DFT-PBE gives BaTh2Au2Si4 [No. 187] a magnetization M of 0.00 μB/atom.